Calculated properties

At the r2SCAN meta-GGA level, Co2AlGe2 [P-3m1] shows a unscreened plasma energy of free electrons of 4.09 eV, a least unscreened plasma energy over polarisations of 3.45 eV, a lowest plasmon of 19.57 eV, a sunlight absorbed by an opaque piece of 51 %, a daylight through a 10 nm film of 28 % and a width of hyperbolic range of 0.00 eV.

According to r2SCAN meta-GGA, tetragonal Ti2TaFe3 [#123] has a unscreened plasma energy of free electrons of 3.60 eV, a least unscreened plasma energy over polarisations of 1.88 eV, a lowest plasmon of 16.32 eV, a sunlight absorbed by an opaque piece of 43 %, a daylight through a 10 nm film of 16 % and a width of hyperbolic range of 0.00 eV.